Na3POS3 in R3m (compare: structure) was studied in PBE against the same structure, where its ΔE_PBE relative to the trial's reported lower-energy structure equals 28 meV/atom.
Within DFT (r2SCAN), RbAl(SeO4)2 in P-3 is found to have a ρ of 3.70 g/cm³, an energy above the lowest-energy combination of other phases of -47 meV/atom and an E_coh of 4.18 eV/atom.
Within DFT (r2SCAN), Pb6O(BO3)3Br in Pbcm is found to have a ΔEf of -1.8 eV/atom.
Within DFT (r2SCAN), UCoSb2 in P4/nmm is found to have a ρ of 10.11 g/cm³, an energy above the lowest-energy combination of other phases of -9 meV/atom, an E_coh of 4.27 eV/atom and a total DOS at the Fermi energy of 0.58 per eV per atom.
RbSiHS in P21/m was studied in r2SCAN+rVV10, where its ΔEf equals -0.8 eV/atom.
Within DD-r2SCANH with spin-orbit coupling, MgW2S7 in C2 is found to have a DD-r²SCANH Eg(min. direct) − Eg(fundamental) of 0.05 eV.
Within VASP (PBEsol with hybrid band edges), ZnTe, doped with 10^18.85 cm⁻³ Li and 10^20.7 cm⁻³ S, grown at 770 °C with anion share 0.96 (remark: in holes, at the solubility limit) is found to have a log₁₀(doping limit/cm⁻³) of 18.51.
ZnGa2ZrN4 (11-20) in P3m1 was studied in HSE06, with the vacuum from r2SCAN, where its IP (HSE06) equals 5.53 eV and its EA (HSE06) equals 2.60 eV.
Ni4Si8H in P4mm (non-spin-polarized) was studied in DFT (r2SCAN), where its ρ equals 4.77 g/cm³, its E_coh equals 4.67 eV/atom and its total DOS at the Fermi energy equals 0.33 per eV per atom.
Within our DFT code (PBEsol), GaN defect geometry 605669 (atoms added: 3 Be and 2 H, atoms removed: 3 Ga, net charge: −1) is found to have an energy relative to the initial configuration of -0.13 eV.
Within DFT (r2SCAN), SrTbAl4 in R-3m is found to have a mean atomic volume of 22 Å^3/atom.
Within r2SCAN+rVV10, Li2Hf4Tc3 in I4/mmm is found to have a ρ of 10.22 g/cm³, an energy above the lowest-energy combination of other phases of 68 meV/atom, an E_coh of 5.83 eV/atom and a total DOS at the Fermi energy of 0.53 per eV per atom.
Ra3Sc2O6 in Pc was studied in DFT (r2SCAN), where its theoretical E_gap equals 2.6 eV.
HfO2 containing a three-coordinate vacancy with Δμ(O) set to −4.5 eV was studied in our DFT code (r2SCAN, Freysoldt), where its adiabatic detrapping energy of the first captured electron equals 1.84 eV, its structural relaxation energy associated with the first electron equals 1.11 eV, its correlation energy U of the defect center equals 0.561 eV and its EB equals 0.000 eV.
Within DFT (r2SCAN), K2Li6Pd in P-3m1 is found to have a mean atomic volume of 29 Å^3/atom.
Within DFT (PBE), Hg5In5Sb6Te4 in P-4m2 is found to have a ΔEf of -0.1 eV/atom.
Within an estimate of Eu²⁺'s light (r2SCAN+U ΔSCF and a learned potential's force constants), cubic RbMgF3 is found to have an estimated Eu²⁺ emission bandwidth at room temperature of 124 meV.
Within r2SCAN-D4, protonated Si-containing BPO4 with the ATS framework is found to have an E_bind(NH3) of 135 kJ/mol, an E_bind(H2O) of 64.9 kJ/mol and an E_bind(PH3) of 46.7 kJ/mol.
Within HSE with spin-orbit coupling, exact exchange interpolated by composition, strained In2AsP with ε = −1% is found to have an energy offset of the lowest satellite valley (X or L) of 0.936 eV.
LiMgRuGe (110) in F-43m was studied in DFT (r2SCAN), where its work function φ equals 3.4 eV.
CaAl2ThO6 in R32 was studied in DFT (r2SCAN), where its theoretical E_gap equals 5.2 eV.
ScBe2 in P6/mmm was studied in DFT (r2SCAN), where its ΔEf equals -0.1 eV/atom.
HfOSe in P4/nmm was studied in r2SCAN+rVV10, where its total magnetic moment per atom equals 0.0 μ_B/atom.
Within VASP (PBE), the TiN gate on 1.2 nm HfO2 with a 0.5 nm SiO2 interfacial layer and an oxygen plane incorporating 2 C and 1 N is found to have a VGS(th) of 0.285 V, an areal carrier density in the channel of 8.70 10¹²/cm² and an effective work function of 4.47 eV.